Calculated properties

At the PBEsol+DMFT at 600 K with a fixed double counting level, Mn6Be7 (R-3m) (double counting: fixed, kelvin: 600) shows a magnetic-ion character at the poorer band edge in DMFT, set to 0 if gapless or if a wide band determines the gap of 0.0 %. At the PBEsol+DMFT at 600 K with a fixed double counting level, AlIrCoFe (F4̄3m) (double counting: fixed, kelvin: 600) shows a magnetic-ion character at the poorer band edge in DMFT, set to 0 if gapless or if a wide band determines the gap of 0.0 %. According to PBEsol+DMFT at 600 K with U = 4.6 eV, cesium vanadium trichloride (CsVCl₃) (P6₃/mmc) (u: 4.6, double counting: following, kelvin: 600) has a magnetic-ion character at the poorer band edge in DMFT, set to 0 if gapless or if a wide band determines the gap of 86 %. According to PBEsol+DMFT at 600 K with a fixed double counting, Ni3GeH (Pm-3m) has a magnetic-ion character at the poorer band edge in DMFT, set to 0 if gapless or if a wide band determines the gap of 0.0 %.